Simulation summary

formula  system  method  remark  result
hydrogen interstitial (H_i) in amorphous In-Zn oxide with In:Zn = 1:3  N = 153 atoms, sample 7  HISS + transition-state theory with r2SCAN prefactors  a learned potential made the glass; the activation energy is too high, to judge by measurements  log10 of the defect's diffusivity in cm²/s (charge +1, at 100 °C) -19.7; log10 of the defect's diffusivity in cm²/s (charge +1, at 200 °C) -15.5; log10 of the defect's diffusivity in cm²/s (charge +1, at 300 °C) -12.8; log10 of the defect's diffusivity in cm²/s (charge +1, at 400 °C) -10.9
amorphous In2O3 containing an H_i defect  mean of the samples  r2SCAN + transition-state theory  a learned potential made the glass; the activation energy is too high, to judge by measurements  log10 of the defect's diffusivity in cm²/s (charge +1, at 100 °C) -18.8; log10 of the defect's diffusivity in cm²/s (charge +1, at 200 °C) -15.1; log10 of the defect's diffusivity in cm²/s (charge +1, at 300 °C) -12.7; log10 of the defect's diffusivity in cm²/s (charge +1, at 400 °C) -11.1
an O vacancy in amorphous In-Ga-Zn oxide (In:Ga:Zn = 2:1:3)  162-atom sample no. 5  HISS + transition-state theory with r2SCAN prefactors  a learned potential made the glass; not checked against measurements  log10 of the defect's diffusivity in cm²/s (at 100 °C, Fermi level at the conduction band minimum, with trapping at charge 0) -21.7; log10 of the defect's diffusivity in cm²/s (at 200 °C, Fermi level at the conduction band minimum, with trapping at charge 0) -17.6; log10 of the defect's diffusivity in cm²/s (at 300 °C, Fermi level at the conduction band minimum, with trapping at charge 0) -15.0; log10 of the defect's diffusivity in cm²/s (at 400 °C, Fermi level at the conduction band minimum, with trapping at charge 0) -13.1
oxygen vacancy (V_O) in amorphous indium gallium zinc oxide with In:Ga:Zn = 1:3:2  N = 168 atoms, sample 3  r2SCAN + transition-state theory  a learned potential made the glass; not checked against measurements  log10 of the defect's diffusivity in cm²/s (charge +2, at 100 °C) -20.1; log10 of the defect's diffusivity in cm²/s (charge +2, at 200 °C) -16.2; log10 of the defect's diffusivity in cm²/s (charge +2, at 300 °C) -13.8; log10 of the defect's diffusivity in cm²/s (charge +2, at 400 °C) -12.1
H interstitial in amorphous In-Ga-Zn-O (In:Ga:Zn = 1:2:1)  mean of the samples  DD-PBE0 + transition-state theory with r2SCAN prefactors  a learned potential made the glass; the activation energy is too high, to judge by measurements  log10 of the defect's diffusivity in cm²/s (charge +1, at 100 °C) -19.1; log10 of the defect's diffusivity in cm²/s (charge +1, at 200 °C) -15.4; log10 of the defect's diffusivity in cm²/s (charge +1, at 300 °C) -12.9; log10 of the defect's diffusivity in cm²/s (charge +1, at 400 °C) -11.2
an O vacancy in amorphous In-Ga-Zn oxide (In:Ga:Zn = 1:3:6)  154-atom sample no. 6  HSE06 + transition-state theory with r2SCAN prefactors  a learned potential made the glass; not checked against measurements; corrected for the glass's own relaxation  log10 of the defect's diffusivity in cm²/s (at 100 °C, Fermi level at the conduction band minimum, with trapping at charge 0) -21.7; log10 of the defect's diffusivity in cm²/s (at 200 °C, Fermi level at the conduction band minimum, with trapping at charge 0) -17.8; log10 of the defect's diffusivity in cm²/s (at 300 °C, Fermi level at the conduction band minimum, with trapping at charge 0) -15.3; log10 of the defect's diffusivity in cm²/s (at 400 °C, Fermi level at the conduction band minimum, with trapping at charge 0) -13.5
O vacancy in amorphous In–Ga–O with a cation ratio In:Ga of 1:5  N = 180 atoms, sample 4  HSE06 + transition-state theory with r2SCAN prefactors  a learned potential made the glass; not checked against measurements; corrected for the glass's own relaxation  log10 of the defect's diffusivity in cm²/s (at 100 °C, Fermi level at the conduction band minimum, with trapping at charge 0) -21.7; log10 of the defect's diffusivity in cm²/s (at 200 °C, Fermi level at the conduction band minimum, with trapping at charge 0) -17.2; log10 of the defect's diffusivity in cm²/s (at 300 °C, Fermi level at the conduction band minimum, with trapping at charge 0) -14.2; log10 of the defect's diffusivity in cm²/s (at 400 °C, Fermi level at the conduction band minimum, with trapping at charge 0) -12.1
interstitial H in amorphous InGaZnO4 of low density (5.24 g/cm³)  168-atom sample no. 5  HSE06 + transition-state theory with r2SCAN prefactors  a learned potential made the glass; the activation energy is too high, to judge by measurements  log10 of the defect's diffusivity in cm²/s (charge +1, at 100 °C) -15.7; log10 of the defect's diffusivity in cm²/s (charge +1, at 200 °C) -12.8; log10 of the defect's diffusivity in cm²/s (charge +1, at 300 °C) -11.0; log10 of the defect's diffusivity in cm²/s (charge +1, at 400 °C) -9.7
an O vacancy in amorphous In-Ga-Zn oxide (In:Ga:Zn = 1:1:4)  156-atom sample no. 3  HSE06 + transition-state theory with r2SCAN prefactors  a learned potential made the glass; not checked against measurements; the highest saddle's energy is only estimated  log10 of the defect's diffusivity in cm²/s (at 100 °C, Fermi level at the conduction band minimum, with trapping at charge 0) -20.8; log10 of the defect's diffusivity in cm²/s (at 200 °C, Fermi level at the conduction band minimum, with trapping at charge 0) -16.7; log10 of the defect's diffusivity in cm²/s (at 300 °C, Fermi level at the conduction band minimum, with trapping at charge 0) -14.1; log10 of the defect's diffusivity in cm²/s (at 400 °C, Fermi level at the conduction band minimum, with trapping at charge 0) -12.2
hydrogen interstitial (H_i) in amorphous Ga-Zn oxide with Ga:Zn = 5:1  N = 174 atoms, sample 1  r2SCAN + transition-state theory  a learned potential made the glass; the activation energy is too high, to judge by measurements  log10 of the defect's diffusivity in cm²/s (at 100 °C, Fermi level at the conduction band minimum, with trapping at charge -1) -19.4; log10 of the defect's diffusivity in cm²/s (at 200 °C, Fermi level at the conduction band minimum, with trapping at charge -1) -15.7; log10 of the defect's diffusivity in cm²/s (at 300 °C, Fermi level at the conduction band minimum, with trapping at charge -1) -13.2; log10 of the defect's diffusivity in cm²/s (at 400 °C, Fermi level at the conduction band minimum, with trapping at charge -1) -11.5
V_O defect in amorphous Ga2O3  N = 180 atoms, sample 6  HSE06 (relaxed in HSE06) + transition-state theory with r2SCAN prefactors  a learned potential made the glass; not checked against measurements; corrected for the glass's own relaxation  log10 of the defect's diffusivity in cm²/s (charge +2, at 100 °C) -24.3; log10 of the defect's diffusivity in cm²/s (charge +2, at 200 °C) -19.4; log10 of the defect's diffusivity in cm²/s (charge +2, at 300 °C) -16.3; log10 of the defect's diffusivity in cm²/s (charge +2, at 400 °C) -14.1
hydrogen interstitial (H_i) in amorphous In-Zn oxide with In:Zn = 1:1  N = 162 atoms, sample 4  HSE06 + transition-state theory with r2SCAN prefactors  a learned potential made the glass; the activation energy is too high, to judge by measurements; corrected for the glass's own relaxation  log10 of the defect's diffusivity in cm²/s (charge +1, at 100 °C) -20.7; log10 of the defect's diffusivity in cm²/s (charge +1, at 200 °C) -16.7; log10 of the defect's diffusivity in cm²/s (charge +1, at 300 °C) -14.1; log10 of the defect's diffusivity in cm²/s (charge +1, at 400 °C) -12.3
oxygen vacancy (V_O) in amorphous indium gallium zinc oxide with In:Ga:Zn = 1:4:1  N = 174 atoms, sample 1  HSE06 + transition-state theory with r2SCAN prefactors  a learned potential made the glass; not checked against measurements; corrected for the glass's own relaxation; a lower path may be missing  log10 of the defect's diffusivity in cm²/s (charge +2, at 100 °C) -33.2; log10 of the defect's diffusivity in cm²/s (charge +2, at 200 °C) -26.8; log10 of the defect's diffusivity in cm²/s (charge +2, at 300 °C) -22.6; log10 of the defect's diffusivity in cm²/s (charge +2, at 400 °C) -19.7
oxygen vacancy (V_O) in amorphous indium gallium zinc oxide with In:Ga:Zn = 4:2:3  N = 168 atoms, sample 2  DD-PBE0 + transition-state theory with r2SCAN prefactors  a learned potential made the glass; not checked against measurements  log10 of the defect's diffusivity in cm²/s (charge +2, at 100 °C) -17.3; log10 of the defect's diffusivity in cm²/s (charge +2, at 200 °C) -13.9; log10 of the defect's diffusivity in cm²/s (charge +2, at 300 °C) -11.7; log10 of the defect's diffusivity in cm²/s (charge +2, at 400 °C) -10.1
an O vacancy in amorphous Ga-Zn oxide (Ga:Zn = 1:1)  162-atom sample no. 2  r2SCAN + transition-state theory  a learned potential made the glass; not checked against measurements; corrected for the glass's own relaxation  log10 of the defect's diffusivity in cm²/s (charge +2, at 100 °C) -24.5; log10 of the defect's diffusivity in cm²/s (charge +2, at 200 °C) -19.7; log10 of the defect's diffusivity in cm²/s (charge +2, at 300 °C) -16.7; log10 of the defect's diffusivity in cm²/s (charge +2, at 400 °C) -14.6
an O vacancy in amorphous In-Ga-Zn oxide (In:Ga:Zn = 3:2:1)  174-atom sample no. 6  r2SCAN + transition-state theory  a learned potential made the glass; not checked against measurements  log10 of the defect's diffusivity in cm²/s (at 100 °C, Fermi level at the conduction band minimum, with trapping at charge 0) -16.9; log10 of the defect's diffusivity in cm²/s (at 200 °C, Fermi level at the conduction band minimum, with trapping at charge 0) -13.4; log10 of the defect's diffusivity in cm²/s (at 300 °C, Fermi level at the conduction band minimum, with trapping at charge 0) -11.1; log10 of the defect's diffusivity in cm²/s (at 400 °C, Fermi level at the conduction band minimum, with trapping at charge 0) -9.5